Calculated properties

Mo((CH3)3CN)2(N(CH3)2)2 adsorbed on Mo(110) precovered with 14.3 Al per nm², supercell area of 1.75 nm² | rev-vdW-DF2 (remark: this method missed its lab check on clean surfaces) | adsorption energy (negative if bound): -2.08 eV | change in adsorption energy from the clean surface (positive if weaker): 2.61 eV